DFT results

With PBEsol, we obtain for Ir substituting for Pt in CoPtNi2 (space group P4mm) (1 in 8) an electronic density of states near the Fermi level (within about 0.4 eV) of 1.355 states/eV per atom, a spin polarization near EF of -49.14 %, a total magnetization of the cell of 26.48 μB and a highest spin moment of any atom of 1.798 μB.

With HISS, we obtain for the ordered TaW0.2Mo0.8(110) surface (space group P4/mmm) (thickness t = 6.8 Å) a theoretical band gap of 0.0 eV.

With SevenNet-0 (machine-learned potential), we obtain for Zr2TiRuN4 (space group P21/m) a volume per atom of 11 Å3/atom.

Calculations on PbCdBr2I2 (space group C2/m) with PET-MAD-S 1.6+D3(BJ) (machine-learned potential) yield a volume per atom of 36 Å3/atom.

With LDA, we obtain for the (010) surface of Ti2NiAs (space group P21/m) (3.6 Å film) a theoretical band gap of 0.0 eV.

With HSE12s, we obtain for the (110) surface of Mg2Au3Bi (space group P4/mmm) (9.4 Å film) a vacuum work function of 4.1 eV.

Calculations on a neutral Nb vacancy (site 2 of 3) in Ti4Nb3 (space group P21/m) (28-atom cell, Nb-rich) with r2SCAN yield an E_form of 2.0 eV.

Calculations on titanium vanadium carbide (Ti2V3C4) (space group C2/m) with HSE06 yield an electronic density of states near the Fermi level (within about 0.4 eV) of 0.305 states/eV per atom.

Calculations on a sheet of calcium lead iodide (Ca2PbI6) (space group P-31m) (2-layer-thick film) with HISS+SOC (remark: doubtful) yield an electron band mass of 1.27 mₑ.

Calculations on a (010) slab of Mg2GeO4 (magnesium orthogermanate) (space group Pbam) (thickness t = 9.0 Å) with HSE06 yield a theoretical lowest direct band-gap energy E_dir of 5.066 eV. Experimentally, Mg2GeO4 (spinel, Fd-3m) has an optical gap of 5.1 eV (film, spectroscopic ellipsometry).

With optB86b-vdW, we obtain for Y2SiSe (space group R-3m) an electronic density of states near the Fermi level (within about 0.2 eV) of 0.228 states/eV per atom and a Fermi-surface average of vF of 4.606 10⁵ m/s.

Calculations on a (11-20) slab of Ba-Ni-Cu compound BaNiCu2 (space group R-3m) (thickness t = 8.3 Å) with HSE06 (remark: doubtful: it includes the strain energy of another functional's geometry) yield a surface energy of 0.8 J/m².

Calculations on magnesium molybdenum tungsten nitride (Mg4Mo3WN8) (space group Imm2) with GW (G₀W₀@r²SCAN) yield a theoretical band gap of 1.2 eV.

Calculations on CdGaAsSe (space group R3m) with PBEsol (remark: doubtful: the gap is so narrow that the bands may be crossed or inverted) yield a theoretical band gap of 0.1 eV.

Calculations on Ba2Sr2S3O (space group I4/mmm) with SG4 yield a bulk elastic modulus of 52 GPa.

With HSE06, we obtain for Ge substituting for Al (8-fold site) in HfNi4Al3 (space group R-3m) (1 in 12) (remark: doubtful: it includes the strain energy of another functional's geometry) a substitution energy E_sub of 1.1 eV.